Simulation summary

crystal, symmetry, system, expt., functional, result
HfNbN3, R-3, "wavelength: 355, thickness: 2000, diameter: 80, bias: 5, gap: HSE06, bands: semilocal", -, "HSE06, with r2SCAN's spin-orbit correction", computed photodiode band gap 2.62 eV
intermetallic Y5RhAu9, No. 79, -, -, r²SCAN, shear modulus 38 GPa; modulus of elasticity in tension 102 GPa
zinc monoxide, No. 136, temperature: 300, "ZnO (wurtzite, P63mc): thermal conductivity = 0.54 W/(cm K), or 54 W/(m K) (300 K)", Boltzmann equation in r2SCAN, "BTE-calculated mean phonon thermal conductivity κ_ph at room temperature using the r²SCAN functional 25.65 W/mK; r2SCAN phonon thermal conductivity κ_ph in the direction of poorest heat conduction at room temperature 24.3 W/mK; κ_L,max/κ_L,min at room temperature (r2SCAN, BTE) 1.17; mean phonon Γ/ω at room temperature (r2SCAN BTE) 1.55 %; proportion of κ_L due to wave-like phonon tunnelling at room temperature (Boltzmann equation, r2SCAN) 0.76 %"
Li2Cu6Ti3GeO12, No. 2, -, -, r2SCAN+U, ε(0) 16.3